Computed values

DD-r²SCAN gives a vacant Hf site in ferroelectric orthorhombic hafnium dioxide (in its lowest form at each charge) (remark: a doubtful state; not checked against measurements) a transition level above valence band (-2/-4) of 2.33 eV, a pressure coefficient of the transition level's height above the valence band (-2/-4) of 17 meV/GPa and a pressure coefficient of the transition level's depth below the conduction band (-2/-4) of -5 meV/GPa.